First-principles data

1. tetragonal LaTa$_2$Ir$_2$ (I4/mmm), Ni substituting for Ir, 5.56% Ni: BLYP density of states within about 0.4 eV of the Fermi energy 0.652 states/eV per atom
2. monoclinic Fe$_8$Al$_2$Si (C2/m), (001) facet, 15.8 Å film: N12 net magnetization 1.19 μB/atom
3. Zn3Mo2O9 (P21/m), Pb substituting for Mo (site 2 of 2), 1 in 4: HSE06 calculated highest occupied to lowest unoccupied eigenvalue gap 0.738 eV, net μ$_{spin}$ per cell 2 μB, largest atomic spin magnetic moment 0.864 μB
4. monoclinic Ba$_2$CaMoO$_6$ (C2/m), (010) facet, 5.9 Å film: SevenNet-l3i5 (machine-learned potential) specific surface energy 0.77 J/m^2
5. rhombohedral BiAlF$_6$ (R$\bar{3}$), Hf substituting for Bi, 1 in 4: MACE-MPA-0 (machine-learned potential) (remark: doubtful: it relaxed to a cell whose proportions differ from the given one's by over 8%) substitution energy -5.06 eV
6. HfZr2TiN4 (P4mm), (110) surface, 9.0 Å film: r2SCAN+SOC work function Φ 2.02 eV
7. trigonal CaInAlF$_6$ (P312), Na substituting for Ca, 1 in 6: r2SCAN length of lattice vector a 5.563 Å, c 5.389 Å, average distance from the dopant site to its 6 nearest neighbors 2.267 Å, relative change in volume per atom -4.855 %
8. LiTiSi$_2$O$_6$ clinopyroxene (C2/c), (001) facet, 7.4 Å film: r2SCAN specific surface energy 1.72 J/m^2